unsupported (101) nanosheet comprising 8 cationic layers of orthorhombic Pbcn-Hf0.5Zr0.5O2, indices based on a 4.9 × 5.7 × 5.2 Å unit cell, layered Hf/Zr ordering, 2 adsorbed H2O per face, 41 Å² surface cell
functional: r2SCAN+rVV10
remark: not checked against measurements; it may have no barrier to the lower form; sensitive to the arrangement of H; only metastable; the k-mesh can miss a band edge
bulk-referenced EA on the higher-vacuum-level side of the slab: 1.91 eV
bulk-referenced electron affinity (lower-vacuum-level side): 1.79 eV